| formula | space group | system | method | result | experiment |
|---|---|---|---|---|---|
| Pb2ZrTiO6 | P4mm | Cu substituting for Pb (site 2 of 2), 1 in 6 | PBEsol | unit-cell parameter a 3.972 Å; lattice parameter c 8.534 Å; average distance from the impurity site to the 4 nearest atoms 1.969 Å; volumetric strain based on volume per atom 0.383 % | - |
| Pt3TeSe5 | P3m1 | Sb substituting for Se (site 2 of 5), 1 in 20 | PBE+D3(BJ) | unit-cell parameter a 3.834 Å; lattice parameter c 14.56 Å; average distance from the impurity site to the 3 nearest atoms 2.653 Å; volumetric strain based on volume per atom 0.753 % | - |
| Heusler AlRu2Ti | Fm-3m, no. 225 | - | LDA | unit-cell parameter a 5.984 Å | - |
| rhombohedral LaAlO3 | R-3c | Sr substituting for La, 1 in 8 | PBEsol | unit-cell parameter a 5.352 Å; lattice parameter c 13.04 Å; average distance from the impurity site to the 12 nearest atoms 2.712 Å; volumetric strain based on volume per atom -0.039 % | - |
| AlMo2WN4 | P1, no. 1 | C on the N site (CN) (next to 1 Mo and 2 W), substitution level 1/12 | PBE | unit-cell parameter a 3.102 Å; cell parameter along the b axis 5.844 Å; lattice parameter c 6.322 Å; average distance from the impurity site to the 3 nearest atoms 2.076 Å; volumetric strain based on volume per atom -0.504 % | - |
| ordered Mg0.25Zn0.75Te | Amm2, no. 38 | Sb on the Te site (SbTe) (next to 1 Mg and 3 Zn), 12.5% Sb doping, -0.75% biaxial strain in the (001) plane | PBEsol | unit-cell parameter a 4.314 Å; cell parameter along the b axis 8.652 Å; lattice parameter c 12.47 Å; average distance from the impurity site to the 4 nearest atoms 2.627 Å; volumetric strain based on volume per atom 0.004 % | - |
| ordered Al0.5Ga0.5P | P-4m2, no. 115 | Se on the P site (SeP), substitution level 1/16 | PBEsol | unit-cell parameter a 3.858 Å; lattice parameter c 5.489 Å; average distance from the impurity site to the 4 nearest atoms 2.528 Å; volumetric strain based on volume per atom 0.615 % | - |
| hafnium indium carbide MAX phase | - | Zn on the In site (ZnIn), substitution level 1/8 | PBEsol | unit-cell parameter a 3.279 Å; lattice parameter c 14.67 Å; average distance from the impurity site to the 12 nearest atoms 3.172 Å; volumetric strain based on volume per atom -0.696 % | - |
| Sn2Ge2SeTe3 | Pm | Bi substituting for Sn (8-fold site), 1 in 8 | r2SCAN+rVV10 | unit-cell parameter a 4.630 Å; cell parameter along the b axis 4.216 Å; lattice parameter c 11.81 Å; average distance from the impurity site to the 8 nearest atoms 3.292 Å; volumetric strain based on volume per atom -0.529 % | - |
| tetragonal silicon(IV) sulfide | I-42d, no. 122 | As on the S site (AsS), x_As = 25% | PBE | unit-cell parameter a 5.540 Å; lattice parameter c 9.283 Å; average distance from the impurity site to the 2 nearest atoms 2.385 Å; volumetric strain based on volume per atom 2.340 % | - |
| Al2GaNP2 | P3m1 | Cd substituting for Ga, 1 in 4 | PBEsol | unit-cell parameter a 3.643 Å; lattice parameter c 9.106 Å; average distance from the impurity site to the 4 nearest atoms 2.410 Å; volumetric strain based on volume per atom 1.457 % | - |
| C11b tungsten silicide | - | with -2.4% equibiaxial strain applied parallel to (001) | PBE | unit-cell parameter a 3.152 Å; lattice parameter c 7.944 Å | unstrained WSi2 (tetragonal, I4/mmm): a = 3.213 Å |
| NbTiSr2O6 | P4/mmm, no. 123 | As on the O site (AsO) (next to 2 Ti), x_As = 16.7% | PBE | unit-cell parameter a 5.713 Å; lattice parameter c 4.648 Å; average distance from the impurity site to the 2 nearest atoms 2.324 Å; volumetric strain based on volume per atom 18.10 % | - |
| ordered W0.5Mo0.5O3 | P4cc, no. 103 | - | PBE | unit-cell parameter a 5.281 Å; lattice parameter c 8.138 Å | - |
| Ge2BiSb3Te8 | P1, no. 1 | Ga on the Ge site (GaGe) (site 2 of 2), substitution level 1/4 | PBEsol | unit-cell parameter a 4.199 Å; cell parameter along the b axis 7.338 Å; lattice parameter c 13.44 Å; average distance from the impurity site to the 6 nearest atoms 2.904 Å; volumetric strain based on volume per atom -0.729 % | - |
| ordered Sn0.5Ge0.5S0.5Te0.5 | Cm, no. 8 | - | PBEsol | unit-cell parameter a 7.119 Å; cell parameter along the b axis 4.111 Å; lattice parameter c 7.251 Å; ρ 5.814 g/cc; average nearest-neighbor distance 2.787 Å; mean bond length at the S site for 6-fold coordination 2.827 Å | - |
| zincblende indium(III) phosphide | F-43m, no. 216 | - | LDA | unit-cell parameter a 5.823 Å; ρ 4.906 g/cc; average nearest-neighbor distance 2.521 Å; separation of the closest pair of atoms 2.521 Å | a = 5.87 Å (300 K), density = 4.79 g/cm³ (theoretical density) |
| ordered InP0.2As0.8 | Cm, no. 8 | - | r2SCAN | unit-cell parameter a 7.433 Å; cell parameter along the b axis 4.291 Å; lattice parameter c 17.69 Å | - |
| SiSSe | P1, no. 1 | P on the Se site (PSe) (site 1 of 4), x_P = 8.33% | PBEsol | unit-cell parameter a 5.887 Å; cell parameter along the b axis 6.015 Å; lattice parameter c 7.959 Å; average distance from the impurity site to the 2 nearest atoms 2.249 Å; volumetric strain based on volume per atom -1.140 % | - |
| ordered Ge0.5Si0.5O2 | Pmn2_1, no. 31 | - | LDA | unit-cell parameter a 2.766 Å; cell parameter along the b axis 8.574 Å; lattice parameter c 4.262 Å; ρ 5.412 g/cc; average nearest-neighbor distance 1.800 Å; separation of the closest pair of atoms 1.779 Å | - |
| hafnium(IV) telluride | P-3m1, no. 164 | Cl on the Te site (ClTe), substitution level 1/18 | PBE+D3(BJ) | unit-cell parameter a 3.866 Å; lattice parameter c 6.604 Å; average distance from the impurity site to the 3 nearest atoms 2.677 Å; volumetric strain based on volume per atom -0.319 % | - |
| CuBS2 | I-42d | Si substituting for B, 1 in 8 | r2SCAN | unit-cell parameter a 5.025 Å; lattice parameter c 9.131 Å; average distance from the impurity site to the 4 nearest atoms 2.148 Å; volumetric strain based on volume per atom 2.565 % | - |
| ordered In0.75Ga0.25Se | P3m1, no. 156 | - | PBE+D3(BJ) | unit-cell parameter a 3.954 Å; lattice parameter c 16.55 Å | - |
| NiPdGeSi | Pmn2_1, no. 31 | - | PBE | unit-cell parameter a 3.428 Å; cell parameter along the b axis 5.597 Å; lattice parameter c 6.031 Å; ρ 7.630 g/cc; average nearest-neighbor distance 2.392 Å; separation of the closest pair of atoms 2.350 Å | - |
| CSi3 | P3m1, no. 156 | - | PBEsol | unit-cell parameter a 3.373 Å; lattice parameter c 5.905 Å | - |
| BiAgK2 | Cmcm, no. 63 | Ge on the Bi site (GeBi), x_Ge = 12.5% | PBE | unit-cell parameter a 10.67 Å; cell parameter along the b axis 8.491 Å; lattice parameter c 6.468 Å; average distance from the impurity site to the 2 nearest atoms 2.579 Å; volumetric strain based on volume per atom -1.121 % | - |
| ordered In0.5Al0.5Sb | P3m1, no. 156 | - | PBEsol | unit-cell parameter a 4.470 Å; lattice parameter c 7.363 Å | - |
| yttrium platinum bismuth | R3m, no. 160 | with -1.5% equibiaxial strain applied parallel to (111) | PBEsol | unit-cell parameter a 4.631 Å; lattice parameter c 11.64 Å | - |
| germanium | P-3m1, no. 164 | - | PBEsol | unit-cell parameter a 4.007 Å; lattice parameter c 6.606 Å | - |
| Sn2Cu5Ag | Amm2, no. 38 | - | PBEsol | unit-cell parameter a 4.303 Å; cell parameter along the b axis 5.642 Å; lattice parameter c 9.641 Å | - |
| MoTiS4 | Cm, no. 8 | - | PBE+D3(BJ) | unit-cell parameter a 11.71 Å; cell parameter along the b axis 3.200 Å; lattice parameter c 5.631 Å; ρ 4.347 g/cc; average nearest-neighbor distance 2.396 Å; lattice angle β of the conventional cell 99.77 degrees | - |
| VMnO4 | Cmmm, no. 65 | - | LDA | unit-cell parameter a 6.245 Å; cell parameter along the b axis 6.291 Å; lattice parameter c 2.768 Å | - |